First-principles data

crystal & symmetry & case & method & remark & result \\
\hline
EuCuP & P63/mmc & - & PBE & doubtful & density of electronic states g(E) within roughly 0.2 eV on either side of the Fermi level 0.946 states/eV per atom; degree of spin polarisation around E$_F$ 94.37 % \\
Mn6InSb & P-6m2 & spins ferromagnetic & WC & - & density of electronic states g(E) within roughly 0.2 eV on either side of the Fermi level 0.886 states/eV per atom; degree of spin polarisation around E$_F$ -8.71 %; largest on-site spin moment 1.942 μB \\
orthorhombic hafnium niobium titanium carbide Hf$_2$NbTi$_2$C$_5$ & Imm2 & +2% isotropic strain within the (001) plane & PBE & - & density of electronic states g(E) within roughly 0.2 eV on either side of the Fermi level 0.228 states/eV per atom \\
cubic hafnium cobalt silicide HfCoSi & F$\bar{4}$3m & at the lattice parameters of VCoSi & PBE & - & density of electronic states g(E) within roughly 0.2 eV on either side of the Fermi level 1.651 states/eV per atom; Fermi velocity averaged over the Fermi surface 1.755 10⁵ m/s; largest on-site spin moment 0.000 μB \\
Y4Pd4InBi & P4/m & on the lattice of Y4Pd4AlBi & PBE & - & density of electronic states g(E) within roughly 0.2 eV on either side of the Fermi level 0.592 states/eV per atom \\
rhombohedral hafnium tungsten carbide Hf$_4$WC$_5$ & R$\bar{3}$m & - & r²SCAN+rVV10 & - & density of electronic states g(E) within roughly 0.2 eV on either side of the Fermi level 0.174 states/eV per atom \\
orthorhombic intermetallic Mn$_5$FeSn$_2$ & Amm2 & (010)-plane biaxial strain: +2.4%, cell clamped out of plane & PBE & - & density of electronic states g(E) within roughly 0.2 eV on either side of the Fermi level 0.923 states/eV per atom; degree of spin polarisation around E$_F$ 8.76 %; largest on-site spin moment 1.952 μB; E$_{strained}$ − E$_{unstrained}$ 16.17 meV/atom; mean biaxial stress (tension positive) 7.364 GPa \\
orthorhombic intermetallic AuAg$_3$ & Pmmn & uniaxial strain ε = +2.4% along [010] & PBEsol & - & density of electronic states g(E) within roughly 0.2 eV on either side of the Fermi level 0.238 states/eV per atom; uniaxial stress (tension positive) 3.343 GPa \\
Ga2AsBi & P-4m2 & at 1.5 GPa & SCAN & - & density of electronic states g(E) within roughly 0.2 eV on either side of the Fermi level 0.382 states/eV per atom; Fermi velocity averaged over the Fermi surface 10.59 10⁵ m/s \\
tetragonal titanium niobium oxide TiNbO$_4$ & I$\bar{4}$m2 & - & PBE & - & density of electronic states g(E) within roughly 0.2 eV on either side of the Fermi level 0.592 states/eV per atom; degree of spin polarisation around E$_F$ 71.90 %; largest on-site spin moment 0.451 μB \\
LaRu2Ge2 & I4/mmm & +2% biaxial strain in the (110) plane & WC & - & density of electronic states g(E) within roughly 0.2 eV on either side of the Fermi level 0.483 states/eV per atom \\
hexagonal SiC (silicon carbide) & P$\bar{6}$m2 & - & PBE & - & density of electronic states g(E) within roughly 0.2 eV on either side of the Fermi level 0.294 states/eV per atom; Fermi velocity averaged over the Fermi surface 10.68 10⁵ m/s; total energy with respect to the P63mc structure 1308 meV/atom \\
PdSnSb2 & R3m & - & PBEsol & - & density of electronic states g(E) within roughly 0.2 eV on either side of the Fermi level 0.416 states/eV per atom; Fermi velocity averaged over the Fermi surface 7.047 10⁵ m/s \\
rock-salt ZrN & Fm-3m & -1.6% uniaxial strain along [110] & rev-vdW-DF2 & - & density of electronic states g(E) within roughly 0.2 eV on either side of the Fermi level 0.327 states/eV per atom; Fermi velocity averaged over the Fermi surface 10.20 10⁵ m/s; E$_{strained}$ − E$_{unstrained}$ 3.138 meV/atom; uniaxial stress (tension positive) -5.394 GPa \\
tetragonal Y$_2$PCl$_3$ & P4/mmm & +1.5% isotropic strain within the (100) plane & PBEsol & doubtful & density of electronic states g(E) within roughly 0.2 eV on either side of the Fermi level 0.242 states/eV per atom \\
trigonal silver tin antimonide AgSn$_2$Sb$_2$ & P$\bar{3}$m1 & under 2 GPa pressure & r2SCAN & - & density of electronic states g(E) within roughly 0.2 eV on either side of the Fermi level 0.467 states/eV per atom \\
monoclinic intermetallic Co$_3$Pt$_2$Ni$_3$ & Pm & uniaxial strain ε = +3% along [010] & revPBE & - & density of electronic states g(E) within roughly 0.2 eV on either side of the Fermi level 1.181 states/eV per atom; degree of spin polarisation around E$_F$ -71.89 %; largest on-site spin moment 1.837 μB \\
tetragonal intermetallic CrNi$_4$ & I4/m & - & PBEsol & - & density of electronic states g(E) within roughly 0.2 eV on either side of the Fermi level 1.229 states/eV per atom \\
Ba2HfZrTe6 & P-3m1 & - & r²SCAN+rVV10 & - & density of electronic states g(E) within roughly 0.2 eV on either side of the Fermi level 0.303 states/eV per atom \\
Ge3Si2C & P3m1 & -1.5% biaxial strain in the (0001) plane, other dimensions held & SCAN & - & density of electronic states g(E) within roughly 0.2 eV on either side of the Fermi level 0.079 states/eV per atom \\
1T-RhTe2 & P-3m1 & - & LDA+SOC & - & density of electronic states g(E) within roughly 0.2 eV on either side of the Fermi level 0.539 states/eV per atom; Fermi velocity averaged over the Fermi surface 5.904 10⁵ m/s \\
tetragonal intermetallic MgCu$_2$ & I4/mmm & - & WC & - & density of electronic states g(E) within roughly 0.2 eV on either side of the Fermi level 0.306 states/eV per atom; Fermi velocity averaged over the Fermi surface 10.50 10⁵ m/s \\
monoclinic intermetallic Cu$_4$Al$_3$ & C2/m & - & WC & - & density of electronic states g(E) within roughly 0.2 eV on either side of the Fermi level 0.254 states/eV per atom \\
monoclinic intermetallic HfTi$_2$ & C2/m & uniaxial strain ε = +2.4% along [001] & LDA & - & density of electronic states g(E) within roughly 0.2 eV on either side of the Fermi level 1.168 states/eV per atom \\
orthorhombic Si$_3$GeSn$_2$ & Imm2 & - & RPBE & doubtful & density of electronic states g(E) within roughly 0.2 eV on either side of the Fermi level 0.056 states/eV per atom \\
orthorhombic VTiGe$_2$Si$_2$ & F222 & at the lattice parameters of TiTaGe$_2$Si$_2$ & PBEsol & - & density of electronic states g(E) within roughly 0.2 eV on either side of the Fermi level 0.391 states/eV per atom \\
trigonal yttrium scandium nitride YSc$_2$N$_3$ & P$\bar{3}$m1 & - & PBE & - & density of electronic states g(E) within roughly 0.2 eV on either side of the Fermi level 0.020 states/eV per atom \\
monoclinic intermetallic AgCu$_2$Sn & Pm & - & LDA & - & density of electronic states g(E) within roughly 0.2 eV on either side of the Fermi level 0.240 states/eV per atom \\
trigonal intermetallic WMo$_2$ & P$\bar{3}$m1 & - & PBE & - & density of electronic states g(E) within roughly 0.2 eV on either side of the Fermi level 0.819 states/eV per atom \\
trigonal Ge$_2$SbGaTe$_5$ & P3m1 & -1.5% isotropic strain within the (0001) plane & LDA & - & density of electronic states g(E) within roughly 0.2 eV on either side of the Fermi level 0.322 states/eV per atom \\
ilmenite-type manganese metastannate & R$\bar{3}$ & - & PBEsol & not the ground state; doubtful & density of electronic states g(E) within roughly 0.2 eV on either side of the Fermi level 0.036 states/eV per atom; degree of spin polarisation around E$_F$ 87.17 % \\
cubic intermetallic MgAg$_2$In & Fm$\bar{3}$m & at the lattice parameters of MgAg$_2$Cd & LDA & - & density of electronic states g(E) within roughly 0.2 eV on either side of the Fermi level 0.192 states/eV per atom; Fermi velocity averaged over the Fermi surface 14.57 10⁵ m/s \\